Calculated properties

| Formula | Symmetry | System | Theory | Result |
|---|---|---|---|---|
| Cd2Hg2ZnS5 | I-4m2 | -1.5% biaxial strain in the (001) plane | PET-OMat-S (machine-learned potential) | energy relative to the unstrained cell 1.809 meV/atom; mean in-plane stress, positive in tension -0.787 GPa |
| MgGa$_2$HfO$_6$ | R3 | ε_[11$\bar{2}$0] = -1.2%, uniaxial | MACE-MPA-0 (machine-learned potential) | energy relative to the unstrained cell 0.980 meV/atom; uniaxial stress, positive in tension -2.391 GPa |
| TiRuAl$_2$ | F$\bar{4}$3m | ε$_{biax}$ = +1.2% in the (001) plane | DFT-r2SCAN | energy relative to the unstrained cell 1.332 meV/atom; mean in-plane stress, positive in tension 1.374 GPa |
| SiCN$_2$ | Pmn2$_1$ | ε$_{biax}$ = +1% in the (001) plane | MACE-MPA-0 (machine-learned potential) | energy relative to the unstrained cell 2.349 meV/atom; mean in-plane stress, positive in tension 3.933 GPa |
| CsKIn$_2$Pb$_2$ | P4mm | applied [100]–[001] shear of +3.38% | r2SCAN+rVV10 | energy relative to the unstrained cell 0.634 meV/atom; shear stress 0.166 GPa |
| BaSn$_2$O$_3$ | C2/c | applied [001]–[010] shear of +0.75% | SevenNet-l3i5 (machine-learned potential) | energy relative to the unstrained cell -0.603 meV/atom; shear stress -0.033 GPa |
| zinc blende cadmium selenide | F$\bar{4}$3m | ε$_{biax}$ = -1% in the (110) plane | DFT (LDA) | energy relative to the unstrained cell 1.562 meV/atom; mean in-plane stress, positive in tension -0.837 GPa |
| WSSe | R3m | +0.5% biaxial strain in the (0001) plane | rev-vdW-DF2 | energy relative to the unstrained cell 0.751 meV/atom; mean in-plane stress, positive in tension 1.248 GPa |
| 2H-YCuO$_2$ | P6$_3$/mmc | ε_[0001] = -1.6%, uniaxial | PBEsol+U | energy relative to the unstrained cell 2.739 meV/atom; uniaxial stress, positive in tension -3.471 GPa |
| TaTe4 | P4/mcc | +2.25% shear strain between [110] and [001] | DFT-HSE06 | energy relative to the unstrained cell 0.719 meV/atom; shear stress 0.343 GPa |
| rhombohedral tungsten disulfide | - | applied [11$\bar{2}$0]–[0001] shear of +4.5% | r2SCAN+D3(BJ)+SOC | energy relative to the unstrained cell 1.837 meV/atom; shear stress 0.720 GPa |
| Hf2CN4 | P-3m1 | -2% uniaxial strain along [0001] | DFT-r2SCAN | energy relative to the unstrained cell 4.561 meV/atom; uniaxial stress, positive in tension -5.766 GPa |